Computed values

According to r²SCAN+rVV10, CsK2TlCl4 (P2/m) has a valence-band hole effective mass at an angle of 2° to the reciprocal axis c* of 1.8 m_e, a m_h* along b of 6.3 m_e and a m_h* (2° from a) of 10 m_e.